When WRh [P4/mmm] is calculated with LDA, the enthalpy of formation is -0.2 eV/atom. We ran GGA-PBEsol on CoNiAl2 [Cm] (remark: without LO-TO splitting) and found that its maximum zone-center phonon frequency (no LO-TO splitting) is 394 cm⁻¹. When Ag2Al [Fm-3m] is calculated with LDA, the N(E) within ~0.2 eV of EF is 0.373 states/eV per atom and the mean Fermi velocity ⟨vF⟩ is 12.20 10⁵ m/s. When Ba2HgO3 [R-3m] is calculated with GGA-PBEsol, the volume per atom is 22 A^3/atom.